Formula	Symmetry	System	Theory	Remark	Result
YAlO3	I4/mcm	-	r2SCAN meta-GGA	without LO-TO splitting	highest phonon wavenumber at q = 0 (without LO–TO splitting) 804 cm^-1
GeSi3O8	C2	-2% biaxial strain in the (100) plane	DFT-LDA	-	energy relative to the unstrained structure 1.653 meV per atom; mean in-plane normal stress in the tension-positive convention -0.840 GPa
cubic barium strontium iron hydride (BaSrFeH₆)	F-43m, cubic	-	SevenNet-0 (machine-learned potential)	without LO-TO splitting	highest phonon wavenumber at q = 0 (without LO–TO splitting) 1662 cm^-1
monoclinic In₄S₃Te₃	C2/m, monoclinic	-	DFT-LDA	-	electronic DOS in a window of about ±0.2 eV centered on the Fermi energy 0.160 states/eV per atom
B2 AlRu	-	-	DFT (PBEsol)	doubtful	Fermi velocity averaged over the Fermi surface 5.696 10⁵ m/s
hexagonal SiO₂	P6₂22, hexagonal	+0.5% uniaxial strain along [0001]	r2SCAN meta-GGA	doubtful	mh* (harmonic average over directions) 2.687 m0
In3O4Cl	P4/mmm	-	SCAN	doubtful	electronic DOS in a window of about ±0.2 eV centered on the Fermi energy 0.014 states/eV per atom
orthorhombic indium lead iodide (In₄PbI₆)	Pbam, orthorhombic	-	DFT (PBE)	-	electron effective mass m* 0.36 m0
Cd3MgZn2O6	P31m	+1% uniaxial strain along [11-20]	r2SCAN meta-GGA	-	c lattice constant 5.611 Å; mass density 5.824 g cm⁻³; ⟨dNN⟩ 2.019 Å; min. O–1NN distance 1.940 Å; longest center-to-vertex distance in the O coordination polyhedron 2.201 Å; mean transverse normal strain -0.358 %
hexagonal cerium ruthenium platinum boride (Ce₂Ru₃Pt₃B₄)	P6/mmm, hexagonal	-	PET-OMat-S (machine-learned potential)	-	elastic stiffness coefficient c44 107.8 GPa; ν_VRH 0.321; longitudinal sound speed in the polycrystalline material 5.127 km/s; S-wave velocity of the polycrystalline material 2.632 km/s; ΘD (elastic) 365.1 K
tetragonal GeSi₅	I-4m2, tetragonal	-0.75% biaxial strain in the (001) plane	SevenNet-0 (machine-learned potential)	-	energy relative to the unstrained structure 1.047 meV per atom; mean in-plane normal stress in the tension-positive convention -1.081 GPa
rhombohedral Al4C3	R-3m	-	DFT-LDA	-	computed minimum direct band gap 2.001 eV
monoclinic lead ruthenium oxide (PbRu₃O₈)	C2/m, monoclinic	-	MACE-MPA-0 (machine-learned potential)	-	lowest Γ-point phonon frequency excluding acoustic modes (imaginary reported as negative) 53.76 cm^-1
WMoSe4	-	sheet, +2.25% uniaxial strain in its plane, at right angles to a shortest lattice vector, other dimensions held	GFN1-xTB (tight binding)	-	lowest Γ-point phonon frequency excluding acoustic modes (imaginary reported as negative) 87.24 cm^-1
trigonal Pb₃S₂Se	P-3m1, trigonal	-1.6% biaxial strain in the (0001) plane	DFT-LDA	-	a-axis length 4.117 Å; c lattice constant 10.43 Å; mass density 8.296 g cm⁻³; ⟨dNN⟩ 2.931 Å; min. S–1NN distance 2.918 Å; longest center-to-vertex distance in the S coordination polyhedron 2.919 Å
orthorhombic cobalt nickel silicide (Co₃NiSi₈)	Cmmm, orthorhombic	-1% uniaxial strain along [100]	PET-OMat-S (machine-learned potential)	-	energy relative to the unstrained structure 0.694 meV per atom; axial stress under uniaxial loading (tensile positive) -1.731 GPa
tetragonal strontium calcium zirconium oxide (SrCaZr₂O₆)	P4/mmm, tetragonal	-	TPSS	doubtful: it includes the strain energy of another functional's geometry	formation energy -3.26 eV atom⁻¹
tetragonal MnPtBi intermetallic	P4₂/mmc, tetragonal	-	MACE-MPA-0 (machine-learned potential)	-	elastic stiffness coefficient c44 17.72 GPa; ν_VRH 0.369; longitudinal sound speed in the polycrystalline material 3.219 km/s; S-wave velocity of the polycrystalline material 1.467 km/s; ΘD (elastic) 175.4 K
orthorhombic MnFePdPt intermetallic	Pmm2, orthorhombic	-	RPBE	not the ground state	electronic DOS in a window of about ±0.2 eV centered on the Fermi energy 0.770 states/eV per atom; Fermi velocity averaged over the Fermi surface 3.567 10⁵ m/s; spin polarisation near the Fermi level -59.51 %; largest single-site spin moment (m_max) 3.830 Bohr magnetons
cubic perovskite AlLaO₃	-	-	rSCAN	doubtful	mh* (harmonic average over directions) 0.910 m0
orthorhombic Sr₈K₂Si₃S₅	Fmm2, orthorhombic	at 0.5 GPa	DFT (PBE)	-	mean atomic volume 30.0 Å^3/atom
HfSnO2Se2	Cmmm	at 16 GPa	DFT (PBEsol)	-	a-axis length 6.634 Å; cell length b 8.945 Å; c lattice constant 3.217 Å; mass density 8.475 g cm⁻³; ⟨dNN⟩ 2.198 Å; avg. NN distance at the Se site (3 neighbors) 2.524 Å
FeNiSbI	P3m1	on the lattice of FeNiSbBr	DFT (PBE)	-	magnetic moment per atom 0.31 Bohr magnetons per atom
hexagonal tungsten molybdenum sulfide (WMoS₄)	P-6m2, hexagonal	-	PBE+D3(BJ)	-	mean atomic volume 17.3 Å^3/atom